Computed values

tetragonal K<sub>2</sub>Li(NH<sub>2</sub>)<sub>3</sub> (P4<sub>2</sub>/m); r²SCAN; rigidity modulus 11.0 GPa; modulus of elasticity in tension 27.9 GPa; Poisson's ratio ν 0.26; ρ<sub>calc</sub> 1.62 g/cm^3; incompressibility K 19.5 GPa; elastic anisotropy index Aᵁ 0.15
tetragonal Sc<sub>3</sub>IrPd<sub>2</sub> (P4/mmm); r²SCAN; 450 nm reflectance 30 %; 550 nm reflectance 44 %; 633 nm reflectance 51 %; 650 nm reflectance 53 %
monoclinic Ca<sub>3</sub>CoIrO<sub>6</sub> (C2/c); r2SCAN+U; rigidity modulus 50.4 GPa; modulus of elasticity in tension 134 GPa; Poisson's ratio ν 0.33; ρ<sub>calc</sub> 5.86 g/cm^3; incompressibility K 127 GPa; elastic anisotropy index Aᵁ 0.69
orthorhombic ZrNiRhPd (Pmmm); r²SCAN; volume-normalized absorption cross section of a small nanosphere in water (400–700 nm) 6.8 μm²/μm³; volume-normalized absorption cross section of a small nanosphere in water (700–1350 nm) 3.3 μm²/μm³
tetragonal HoTiGe (P4/nmm); r²SCAN; 450 nm reflectance 53 %; 550 nm reflectance 46 %; 633 nm reflectance 46 %; 650 nm reflectance 45 %
CaPd4Bi12 (Im-3); r2SCAN+rVV10; rigidity modulus 17.2 GPa; modulus of elasticity in tension 47.7 GPa; Poisson's ratio ν 0.39; ρ<sub>calc</sub> 10.2 g/cm^3; incompressibility K 70.7 GPa; elastic anisotropy index Aᵁ 1.3
tetragonal Hf<sub>2</sub>SnSb<sub>3</sub> (P-4m2); r²SCAN; elastic stiffness C11 149 GPa; elastic stiffness C12 82.3 GPa; elastic stiffness C13 45.6 GPa; elastic stiffness C33 198 GPa; elastic stiffness C44 28.2 GPa; elastic stiffness C66 89.0 GPa
SrY2PtO5 (P4/mbm); r²SCAN; pressure coefficient of the band gap dE_g/dP 16.8 meV/GPa; theoretical derivative of the band gap with respect to ln V -2.46 eV; theoretical direct-gap volume deformation potential a<sub>V</sub> -2.48 eV; incompressibility K 147 GPa